C2H2(ads) → 2 CH(ads) on Ir(111) with 16.5 preadsorbed Si atoms per nm², supercell area of 1.03 nm² by r2SCAN+rVV10//rev-vdW-DF2 (remark: the same calculation in rev-vdW-DF2 missed its lab check on clean surfaces' barriers; the surface itself rearranges; the layer rearranges into a lower form than its reference; the layer has a lower arrangement that the search missed; the layer is metastable) → activation energy of the reverse reaction from the separately adsorbed products 3.30 eV
CuAl2 (θ phase) (211) twin boundary with S on Al sites, solute at its minimum-energy site, area per solute 0.74 nm² by r²SCAN → nearest Cu neighbor distance of the S solute 2.34 Å, nearest Al neighbor distance of the S solute 2.37 Å, volume of the Voronoi polyhedron around the S solute 16.0 Å³
bare (110)-oriented tungsten surface, ordered monolayer of the alcohol C4H10O (R-OH → RO* + ½ H2, R = butyl) by optB88-vdW on rev-vdW-DF2 geometries (remark: not checked against measurements; a small difference, which magnifies errors) → differential reaction energy per molecule from 3.54 to 4.04 molecules/nm² (negative = favorable) -1.6 eV, differential reaction energy per molecule from 4.04 to 4.72 molecules/nm² (negative = favorable) -1.1 eV
gaseous ZnEt(iBu), name: ethyl(isobutyl)zinc by ωB97M-V//ωB97X-D3(BJ) (remark: not checked against measurements) → IE_ad 8.08 eV
zinc indium gallium oxide ZnInGaO4 [R3m], Ga-site Pt by DD-RSH-CAM (remark: spin-orbit coupling matters here, and is left out; less sure for a partly filled d or f shell; the host's gap may be too wide) → trap level E_t − E_v (1+/0) 1.90 eV, trap depth E_c − E_t (1+/0) 2.56 eV, trap level E_t − E_v (0/1-) 3.13 eV, trap depth E_c − E_t (0/1-) 1.34 eV
one Au atom on free-standing monolayer 1H-WSe2 with two Se vacancies, one in each face and as close as they can be, where it lands by r2SCAN+rVV10 (remark: this method missed its lab check) → vertical distance from the sheet midplane 2.14 Å
SiI2N(C(CH3)(NCH(CH3)2))(CH(CH3)2) adsorbed on Ni-terminated δ-Ni2Si(100) (axes b < a < c) by rev-vdW-DF2 → net Bader charge of the adsorbate 0.01 e, work function change upon adsorption at one adsorbate per 1.57 nm² -1.01 eV, highest unscaled harmonic adsorbate frequency ω_max 3097 1/cm
rutile TiO2, (111) film at -0.5% biaxial strain, space group C2/m, the ideal rutile cell's axes a ≤ b by GGA-PBEsol (remark: the same calculation in r2SCAN+rVV10 missed its lab check; its symmetry isn't settled; r2SCAN+rVV10 missed a lab check of how strain shifts anatase's soft mode; undoped rutile TiO2 comes out much too soft) → soft phonon frequency for polarization along a 105 1/cm, frequency of the soft mode polarized along b 105 1/cm, soft-mode frequency (E ∥ c) 70 1/cm, soft-mode fraction of the ionic dielectric constant along a 0.42, proportion of the ionic dielectric response along b arising from the soft phonon 0.42, ratio of the soft-mode dielectric strength to the ionic permittivity along c 0.48
gas-phase dissociative ionization e⁻ + Nb(NtBu)Cl2 → NbCl2⁺ + NtBu + 2 e⁻ by ωB97M-V//ωB97X-D3(BJ) (remark: not checked against measurements) → 0 K thermochemical limit for the reaction 13.28 eV
bare Mo(110), reaction HfCl4 → HfCl3* + Cl* at a full inhibitor layer of butylphosphonic acid (bound by BuPO3H2 → PC4H10O3* + ½ H2; 5.9 per nm²), less one molecule per cell,, 1.54 nm² cell, gas at 10 Pa by transition-state theory on optB88-vdW//r2SCAN+rVV10 (remark: not checked against measurements; a lower path may exist; an unconfirmed saddle; the reference layer relaxed to a lower form; the top may be a constrained point on the way into the layer; with estimated vibrations) → log k (base 10, k in s⁻¹) for the surface reaction from the adsorbed state at 250 °C -6.3
one Ni atom on free-standing graphene with a trivacancy, where it lands by r2SCAN+rVV10 (remark: this method missed its lab check) → vertical distance from the sheet midplane 0.00 Å
vitreous SiO2, one CO molecule, most stable site in a single supercell, center 3.05 Å from the nearest unperturbed host atom, shortest guest–host distance d(C–O) = 2.99 Å, static by r2SCAN+rVV10 (remark: a learned potential made the glass) → Bader charge q_mol of the molecule -0.01 e, internuclear distance of the molecule's bond 1.138 Å, maximum displacement magnitude among the glass matrix atoms 0.09 Å, glass-network distortion energy ΔE_dist 0.01 eV
gaseous Rh(O)H, name: hydridooxorhodium by ωB97M-V//ωB97X-D3(BJ) (remark: a ground state's spin is unsure) → proportion of Rh 4d character in the extra electron's orbital in the optimised anion structure 41 %, proportion of Rh 5s character in the extra electron's orbital in the optimised anion structure 32 %, proportion of O 2p character in the extra electron's orbital in the optimised anion structure 23 %, rms radius of the added electron's orbital at the anion equilibrium geometry 1.6 Å
surface reaction Ir(CH3C(CH2)CH3)(CO)3(ads) → Ir(CO)3(ads) + CH3C(CH2)CH3(ads) on IrAl(110) with mixed Al/Ir termination by RPBE//rev-vdW-DF2 (remark: this method puts whole depositions too far uphill) → reaction energy with each species adsorbed separately -0.66 eV
Co(CO)2(NO)···SiH2Cl2 precursor complex on the gas-phase oxidative-addition pathway to CoH(SiHCl2)(CO)2(NO), singlet state by ωB97X-D3(BJ) (remark: spin-contaminated) → S − S(separated reactants) at 298 K and 1 bar -160.0 J/(mol K), length of the additional Co-Cl bond between the two reactants 2.47 Å, MBO(Co–Cl) for the additional bond between reactants 1 and 2 0.31, net Hirshfeld charge on the first reactant moiety -0.13 e, magnitude of the net spin population on the first reactant's atoms 0.01
indium-doped tetragonal ZrO2 (space group P42/nmc) with In on 6.25% of its cation sites and compensating vacancies on 1.56% of its O sites, epitaxially strained to the (001) plane of the polar phase at 0% biaxial strain, in its own lowest-energy orientation, single Zr30In2O63 SQS by r2SCAN+rVV10 → effective coordination number of In 6.0, d_mean(In), bond length 2.196 Å, effective coordination number of Zr 6.4, d_mean(Zr), bond length 2.148 Å, effective coordination number of O 3.2, d_mean(O), bond length 2.150 Å